Computed values

A (010) slab of monoclinic PbSn5Te6 (space group #12) (20.1-Å-thick slab) was studied in DFT-LDA (remark: doubtful: it includes the strain energy of another functional's geometry), where its specific surface energy equals 0.5 J/m². A neutral Pt-on-Bi antisite in tetragonal Pt5SiBi (space group #123) (cell size N_atoms = 28) was studied in optB86b-vdW (remark: doubtful: the average over energy may be far from the value at the Fermi level itself, and can even change the other way), where its N(E) within ~0.4 eV of EF equals 0.498 states/eV per atom. A (100) slab of tetragonal MgZnO2 (space group #115) (14.6-Å-thick slab) was studied in DFT-LDA (remark: doubtful: it includes the strain energy of another functional's geometry), where its specific surface energy equals 1.4 J/m². Neutral F in an interstitial position in trigonal TiMoS2Se2 (space group #156) (cell size N_atoms = 24) was studied in HSE12 (remark: doubtful: the cell, or its vacuum, may be too small for this result), where its N(E) within ~0.4 eV of EF equals 0.121 states/eV per atom.